crystal	system	functional	remark	result
Rh_3 cluster on Si(100)-(2×1) with F on both dimer atoms, one apiece	best structure found, including reacted configurations	rev-vdW-DF2	the same calculation in r2SCAN+rVV10 missed its lab check; may include a change of the surface itself; an atom lies within the surface; it reacts with the surface, and a lower structure may well be missing	formation energy per atom relative to the bulk metal 0.48 eV; average binding energy per atom of the supported cluster, free-atom reference (positive = bound) 5.63 eV
a 4-atom Ta cluster on a free monolayer of MoS2, with one top S in 16 missing	lowest form found, unreacted with the surface	r2SCAN+rVV10	this method missed its lab check; rests on an intact structure that is metastable against reacting with the surface; the flat form isn't level	formation energy per atom relative to the bulk metal 2.33 eV; average binding energy per atom of the supported cluster, free-atom reference (positive = bound) 5.98 eV
a 3-atom Co cluster on α-cristobalite SiO2(101) with 4.9 F per nm²	lowest form found, unreacted with the surface	r2SCAN+rVV10	this method missed its lab check; rests on an intact structure that is metastable against reacting with the surface; the flat form isn't level; the reference is hcp Co, though this method puts fcc lower	formation energy per atom relative to the bulk metal 3.07 eV
a 4-atom Mo cluster on bare monoclinic HfO2(-111)	lowest form found, unreacted with the surface	rev-vdW-DF2	the same calculation in r2SCAN+rVV10 missed its lab check	formation energy per atom relative to the bulk metal 2.51 eV; average binding energy per atom of the supported cluster, free-atom reference (positive = bound) 4.25 eV; fragmentation energy, N → 2 + 2 atoms, both fragments adsorbed 2.77 eV
3-atom Cu cluster on TiN(111), with a full layer of O in the places of the next N, and H on one O in three	best structure from the search, no reaction with the substrate	PBEsol	the same calculation in r2SCAN+rVV10 missed its lab check; an idealized termination	formation energy per atom relative to the bulk metal 1.80 eV; average binding energy per atom of the supported cluster, free-atom reference (positive = bound) 2.28 eV